1. near-interfacial C DB (three back bonds to Si) with added S in a stack of SiO2 on {0001}-oriented 4H-SiC, 0.9 Å into the 4H-SiC from interface 2, the C face, (000-1), of 4H-SiC against SiO2: HSE06 (remark: one site in one model; its depth differs with its charge) spin-only total magnetic moment of the supercell, charge state +1 0.00 μ_B, d(S–C), shortest bond of the S atom, q = +1 1.694 angstrom, intrinsic atomic orbital (IAO) partial charge of S in charge state +1 0.40 e
2. interstitial H near the interface of amorphous HfO2 on amorphous SiO2, 3.4 Å into the amorphous SiO2 from interface 1, bonded to 1 O at charge +1, bonded to 1 Si at charge -1: HSE06 (remark: one site in one model) spin-only total magnetic moment of the supercell, charge state 0 1 μ_B, d(H–Si), shortest bond of the H atom, q = 0 1.796 angstrom, intrinsic atomic orbital (IAO) partial charge of H in charge state 0 0.08 e, Hirshfeld spin population of the most spin-polarized atom, H, charge state 0 0.45 μ_B
3. missing O atom with N added, near the boundary of amorphous SiO2 on amorphous InGaZnO4, 6.3 Å into the amorphous InGaZnO4 from interface 2: HSE06 (remark: one site in one model) spin-only total magnetic moment of the supercell, charge state -1 0.00 μ_B, d(N–Zn), shortest bond of the N atom, q = -1 1.906 angstrom, intrinsic atomic orbital (IAO) partial charge of N in charge state -1 -1.40 e